Calculated properties

[r2SCAN+rVV10] Sr3Pt2Sb4 (space group C2/m): platinum 5d occupation number per atom = 9.2, centroid of the occupied Pt 5d PDOS (E_F = 0) = -3.47 eV, antimony 5s occupation number per atom = 1.7, centroid of the occupied Sb 5s PDOS (E_F = 0) = -9.69 eV, antimony 5p occupation number per atom = 3.9, centroid of the occupied Sb 5p PDOS (E_F = 0) = -3.10 eV